First-principles data

Crystal	Space group	System	Functional	Remark	Result
tetragonal ordered PbZr0.5Ti0.5O3	I4mm	+1.5% uniaxial strain parallel to [001]	PBE	doubtful	mean electron mass 0.95 electron masses
InSe	-	2D slab, +1.5% equibiaxial in-plane strain	PBE	-	hole mass (harmonic mean over directions) 3.147 m_e; energy relative to the unstrained cell 2.448 meV/atom; mean in-plane stress, positive in tension 0.911 N/m